First-principles data

Crystal & System & Theory & Remark & Conduction band edge difference (PtSe$_2$ minus polar layer) [eV] & Conduction-band minimum (CBM) energy of PtSe$_2$, with the vacuum level below the polar layer set to zero [eV] \\
\hline
PtSe$_2$ monolayer on a polar single-layer CuBiP$_2$Se$_6$ substrate & cells: √3×√3 on 1×1, rotation: 30°, strained to fit: polar layer, its dipole: toward PtSe$_2$, its contact side: with Cu & r2SCAN+rVV10 & not checked against measurements & -0.646 & -4.504 \\